Calculated properties

Au4V in I4/mmm, (001) in-plane biaxial strain of +1.5%
functional: LDA (VWN)
density of states within about 0.2 eV of the Fermi level: 0.661 states/eV per atom

CaNZn in P42/mmc
functional: r2SCAN meta-GGA
density of states within about 0.2 eV of the Fermi level: 0.390 states/eV per atom
Drude plasma energy (mean over directions): 5.193 eV
Drude plasma energy (in the basal plane): 6.038 eV
Drude plasma energy (along c): 2.824 eV
resistivity times mean free path, ρλ (mean over directions): 12.37 10⁻¹⁶ Ω m²
resistivity times mean free path, ρλ (in the basal plane): 9.104 10⁻¹⁶ Ω m²

Mg2Pb3 in R-3m
functional: rVV10
density of states within about 0.2 eV of the Fermi level: 0.508 states/eV per atom

CaCuGaPd in R3m
functional: WC
density of states within about 0.2 eV of the Fermi level: 0.453 states/eV per atom
mean Fermi velocity: 7.453 10⁵ m/s